Br₆Cl₂MnPb₃ (C2/m, no. 12) by HSE06 => calculated energy band gap 3.67 eV
P₂S₆Zr (P4₂/m, no. 84) by HSE06 => calculated energy band gap 2.50 eV
Cl₂F₂In₂V (C2/m, no. 12) by HSE06 => calculated energy band gap 1.93 eV
Rh₅Sc₄Ti (P4/mmm, no. 123) by r²SCAN => calculated energy band gap 0.00 eV
thallium dihydrogen phosphate (TlH₂PO₄) (P1̄, no. 2) by HSE06 => calculated energy band gap 5.36 eV
F₆HgTh (Fm3̄m, no. 225) by r²SCAN => calculated energy band gap 4.37 eV
lanthanum borate (LaBO₃) (Cmcm, no. 63) by r²SCAN => calculated energy band gap 5.20 eV
Ir₃LiO₈ (P2₁/c, no. 14) by HSE06 => calculated energy band gap 0.00 eV
AgCl₄LiNa₂ (Imma, no. 74) by HSE06 => calculated energy band gap 4.60 eV
CuPtSbSe₃ (P2₁2₁2₁, no. 19) by HSE06 => calculated energy band gap 1.03 eV
HgSiTe₄Tl₂ (I4̄2m, no. 121) by HSE06 => calculated energy band gap 0.88 eV
Bi₂ClRhS₄ (C2/m, no. 12) by HSE06 => calculated energy band gap 1.35 eV